{"formula": "Sn3Ge3S2Se2Te2", "sg": "Pmm2", "case": "superlattice with a 1 + 1 repeat", "xc": "AM05", "remark": "doubtful: it includes the strain energy of another functional's geometry", "enthalpy of formation [eV/atom]": -0.2}
{"formula": "VFe", "sg": "Pm-3m", "xc": "PET-OMat-S (machine-learned potential)", "enthalpy of formation [eV/atom]": -0.1}
{"formula": "CuInBr4", "sg": "I-4", "xc": "PBEsol", "cell volume per atom [Å³/atom]": 31}
{"formula": "AgLi3H4Se2S2", "sg": "P2", "case": "superlattice with a 2 + 2 repeat", "xc": "HSE06", "crystallographic density Dx [g/cc]": 2.774, "mean nearest-neighbor separation [Å]": 1.789, "cell parameter a [Å]": 5.818, "unit cell dimension b [Å]": 5.789, "c lattice constant [Å]": 12.62, "conventional unit cell angle β [deg]": 92.09}
{"formula": "TaNbMn2Ni4", "sg": "P4/mmm", "case": "1 + 1 superlattice", "xc": "rSCAN", "average DOS within approximately ±0.4 eV of the Fermi level [states/eV per atom]": 0.652, "electron spin polarization in an energy window around EF [%]": -48.74, "largest atomic spin magnetic moment [Bohr magnetons]": 2.999}
{"formula": "AuTaZr2", "sg": "P4/mmm", "xc": "r2SCAN", "computed band-gap energy [eV]": 0.0}
{"formula": "Mn2Ga2Se5", "case": "sheet, two layers, turned 180°, Se over a deeper Se", "xc": "r2SCAN", "remark": "doubtful", "electron spin polarization in an energy window around EF [%]": 76.72}
{"formula": "Mn2CoIrPt4", "sg": "P4/mmm", "case": "1 + 1 superlattice", "xc": "PBEsol", "crystallographic density Dx [g/cc]": 17.29, "mean nearest-neighbor separation [Å]": 2.658, "cell parameter a [Å]": 3.802, "c lattice constant [Å]": 7.583, "mean interatomic distance between iridium and its 12 nearest neighbouring atoms [Å]": 2.711, "mean interatomic distance between cobalt and its 12 nearest neighbouring atoms [Å]": 2.661}